Within DD-PBE0 on HSE06 geometries, palladium on the gallium site in wurtzite GaN (charge -1, spin 1, about Cs symmetry, nucleus: Ga with 4 N at 1.91 to 1.97 Å, 3.2 Å from the atom with the most spin, mean of 2 alike) is found to have an e²qQ/h for ⁶⁹Ga of -12.1 MHz and an integrated spin magnetization in the atom's Voronoi volume of 0.002 electrons. The zinc–hafnium complex (Zn_Ga–Hf_Ga) in beta-Ga2O3 (C2/m, monoclinic) (charge +1, spin 1/2, on the Ga site with 4 O at a mean 1.84 Å and the Ga site with 6 O at a mean 2.00 Å, about C1 symmetry, nucleus: Ga with 4 O at 1.83 to 1.88 Å, 3.26 Å from the atom with the most spin) was studied in PBEsol on HSE06 geometries, where its e²qQ/h for ⁶⁹Ga equals 19.7 MHz and its integrated spin magnetization in the atom's Voronoi volume equals -0.001 electrons.